Computed values

rev-vdW-DF2 predicts that the band of the Si-O stretch of OH bonded to Mg and Si (one mode per cell) at the reacting site after the step O-SiMe3* + MgCp2 → O-Mg(C5H5)* + Si(C5H5)Me3 (earlier: SiMe3(NMe2) binds at O-H and loses NMe2 as HNMe2) on alpha-cristobalite SiO₂ (101) surface carrying 4.9 × 10¹⁴ single silanols/cm² (A_cell = 1.6 nm²) (remark: such values missed their lab check in r2SCAN+rVV10; the product may have lower forms) has an ω_harm of 821 cm⁻¹.